Computed values

[r2SCAN] As3GeN4Sr12 (#6), species: N2, start: crystal (remark: the crystal is unstable): energy to give off N2 = 0.73 eV per molecule